{"compound": "one Rh atom on free-standing monolayer 1T-TiS2 with one S vacancy in the upper face", "method": "rev-vdW-DF2 on r²SCAN+rVV10 geometries", "remark": "not checked against measurements; a trap on the path costs more to leave", "E_a for penetration of the sheet from above, from the landing site [eV]": 0.72, "through-layer migration barrier for an atom landing on the lower face, relative to its landing site [eV]": 1.35}